Simulation summary

| compound | system | method | remark | transition level above valence band of amorphous Y2O3 (+1/0) [eV] | transition level below conduction band of amorphous Y2O3 (+1/0) [eV] | transition level above valence band of amorphous SiO2 (+1/0) [eV] | transition level below conduction band of amorphous SiO2 (+1/0) [eV] |
|---|---|---|---|---|---|---|---|
| an O vacancy near the interface of amorphous Y2O3 on amorphous SiO2 | 4.3 Å into the amorphous Y2O3 from interface 1, at a site bonded to 3 Y | HSE | one site in one model; the glass itself may hold the carrier; this method missed its lab check | 4.27 | 0.88 | 5.85 | 1.62 |